According to r2SCAN, an O atom (bonded to 2 In and 1 Zn; 2.86 Å from the defect) at interstitial H (charge +1; as a hydroxyl; nearest metals Ga at 2.4 Å, In at 2.6 Å, Ga at 2.8 Å, Ga at 2.9 Å and Zn at 3.0 Å) in amorphous InGaZnO4 (remark: such values missed their lab check; a learned potential made the glass; includes a lasting rearrangement of the glass) has an oxygen-17 quadrupolar coupling C_Q of 5.15 MHz and an electric field gradient asymmetry parameter of 0.41.
According to LAK on r²SCAN geometries, an O atom (bonded to 3 In; 3.98 Å from the defect) at interstitial H (charge -1; as H on metal; nearest metals Zn at 1.8 Å, In at 1.9 Å, Zn at 3.0 Å, Zn at 3.1 Å and In at 3.2 Å) in amorphous In-Ga-Zn oxide (In:Ga:Zn = 4:2:3) (remark: such values missed their lab check; a learned potential made the glass; usually not the lowest form at this charge) has an oxygen-17 quadrupolar coupling C_Q of 4.76 MHz.
At the HSE06 on r²SCAN geometries level, an O atom (bonded to 2 In, 1 Ga and 1 Zn; 3.72 Å from the defect) at interstitial H (charge -1; as a hydroxyl; nearest metals Zn at 2.4 Å, In at 2.6 Å, Zn at 2.6 Å, In at 2.7 Å and Zn at 2.9 Å) in amorphous In-Ga-Zn-O (In:Ga:Zn = 5:1:3) (remark: such values missed their lab check; a learned potential made the glass; it may ionize in a larger cell; metals trap two of the electrons, and in HSE06 such forms are almost never as stable as charge +1; includes a lasting rearrangement of the glass) shows an oxygen-17 quadrupolar coupling C_Q of -2.65 MHz.
According to LAK on r²SCAN geometries, an O atom (bonded to 2 In and 2 Zn; 3.62 Å from the defect) at an O vacancy holding one H (charge -1; as H on metal; the missing O was bonded to 2 In and 2 Zn; nearest metals Zn at 1.5 Å, In at 2.1 Å, In at 2.2 Å, Zn at 2.4 Å and In at 3.4 Å) in amorphous In-Ga-Zn oxide (In:Ga:Zn = 2:1:1) (remark: such values missed their lab check; a learned potential made the glass; it may ionize in a larger cell; metals trap two of the electrons, and in HSE06 such forms are almost never as stable as charge +1) has an oxygen-17 quadrupolar coupling C_Q of 2.63 MHz.
According to r2SCAN, an O atom (bonded to 2 In and 1 Ga; 2.56 Å from the defect) at an O vacancy holding one H (charge +1; as H on metal; the missing O was bonded to 3 In; nearest metals In at 2.0 Å, In at 2.3 Å, In at 2.4 Å, In at 3.1 Å and In at 3.6 Å) in amorphous In-Ga-Zn-O (In:Ga:Zn = 10:1:1) (remark: such values missed their lab check; a learned potential made the glass) has an oxygen-17 quadrupolar coupling C_Q of 3.71 MHz and an electric field gradient asymmetry parameter of 0.49.
According to HSE06 on r²SCAN geometries, an O atom (bonded to 1 In and 3 Zn; 1.80 Å from the defect) at interstitial H (charge -1; as a hydroxyl; nearest metals Zn at 2.2 Å, Zn at 2.4 Å, In at 2.6 Å, In at 2.6 Å and In at 2.7 Å) in amorphous In-Zn mixed oxide with a molar In-to-Zn ratio of 1:1 (remark: such values missed their lab check; a learned potential made the glass; metals trap two of the electrons, and in HSE06 such forms are almost never as stable as charge +1; includes a lasting rearrangement of the glass) has an oxygen-17 quadrupolar coupling C_Q of 3.59 MHz.
At the LAK on r²SCAN geometries level, an O atom (of a hydroxyl; neighbours Zn at 2.11 Å (which has 4 O), In at 2.28 Å (5 O), In at 2.46 Å (5 O); H at 0.985 Å; 0.99 Å from the defect) at an O vacancy holding two H (charge +2; as one H on metal and a hydroxyl; the missing O was bonded to 1 In, 1 Ga and 2 Zn; nearest metals Zn at 1.8 Å, Zn at 2.0 Å, Ga at 2.2 Å, In at 2.9 Å and Zn at 3.3 Å) in amorphous In-Ga-Zn-O (In:Ga:Zn = 2:1:2) (remark: such values missed their lab check; a learned potential made the glass) shows an oxygen-17 quadrupolar coupling C_Q of -4.94 MHz and an electric field gradient asymmetry parameter of 0.42.
At the LAK on r²SCAN geometries level, an O atom (bonded to 2 Ga and 2 Zn; to 2 Ga and 1 Zn without the defect; 3.43 Å from the defect) at an O vacancy (charge +2; the missing O was bonded to 1 Ga and 3 Zn; nearest metals Zn at 2.0 Å, Zn at 2.5 Å, Zn at 2.7 Å, Ga at 2.8 Å and Ga at 3.1 Å) in amorphous In-Ga-Zn-O (In:Ga:Zn = 1:3:6) (remark: such values missed their lab check; a learned potential made the glass; includes a lasting rearrangement of the glass) shows an oxygen-17 quadrupolar coupling C_Q of 3.46 MHz.
According to r2SCAN, an O atom (bonded to 1 Ga and 3 Zn; to 2 Ga and 2 Zn without the defect; 2.61 Å from the defect) at an O vacancy (charge 0; the missing O was bonded to 1 In, 1 Ga and 2 Zn; nearest metals Ga at 1.7 Å, In at 1.9 Å, Zn at 2.0 Å, Zn at 2.6 Å and Ga at 2.8 Å) in amorphous In-Ga-Zn-O (In:Ga:Zn = 2:1:3) (remark: such values missed their lab check; a learned potential made the glass; it may ionize in a larger cell) has an oxygen-17 quadrupolar coupling C_Q of -1.70 MHz and an electric field gradient asymmetry parameter of 0.68.
According to LAK on r²SCAN geometries, an O atom (bonded to 2 In and 1 Ga; to 3 In and 1 Ga without the defect; 2.81 Å from the defect) at interstitial H (charge -1; as H on metal; nearest metals In at 2.0 Å, In at 2.0 Å, In at 2.8 Å, In at 2.9 Å and In at 3.0 Å) in amorphous In-Ga-Zn-O (In:Ga:Zn = 3:1:1) (remark: such values missed their lab check; a learned potential made the glass; usually not the lowest form at this charge; includes a lasting rearrangement of the glass) has an oxygen-17 quadrupolar coupling C_Q of -1.55 MHz.
According to LAK on r²SCAN geometries, an O atom (bonded to 2 In and 2 Ga; to 3 In and 1 Ga without the defect; 2.39 Å from the defect) at interstitial H (charge -1; as H on metal; nearest metals In at 1.7 Å, Ga at 2.3 Å, In at 3.0 Å, Ga at 3.2 Å and Ga at 3.2 Å) in amorphous In-Ga mixed oxide with a molar In-to-Ga ratio of 3:1 (remark: such values missed their lab check; a learned potential made the glass; the structure isn't a minimum in HSE06; usually not the lowest form at this charge; includes a lasting rearrangement of the glass) has an oxygen-17 quadrupolar coupling C_Q of -1.94 MHz.
At the HSE06 on r²SCAN geometries level, an O atom (bonded to 1 In and 2 Ga; 3.23 Å from the defect) at an O vacancy holding one H (charge -1; as H on metal; the missing O was bonded to 1 In and 2 Ga; nearest metals Ga at 1.9 Å, In at 2.0 Å, Ga at 2.4 Å, Ga at 3.4 Å and Ga at 3.6 Å) in amorphous In-Ga mixed oxide with a molar In-to-Ga ratio of 1:5 (remark: such values missed their lab check; a learned potential made the glass; metals trap two of the electrons, and in HSE06 such forms are almost never as stable as charge +1) shows an oxygen-17 quadrupolar coupling C_Q of 4.86 MHz.